Simulation summary

crystal	space group	case	functional	remark	result
Y3Pt2Zn9	C2/m	neutral Zn vacancy (8-fold site), 28-atom cell	r²SCAN	-	mean outward shift of the defect site's first shell of neighbours -0.028 Å; largest shift of a host atom 0.226 Å
Sn3Ge2Si	Cm	(010) facet, 8.6 Å thick hydrogen-passivated film	DFT-LDA	doubtful: it includes the strain energy of another functional's geometry	surface energy relative to the bulk and H2 molecules 0.356 J/m²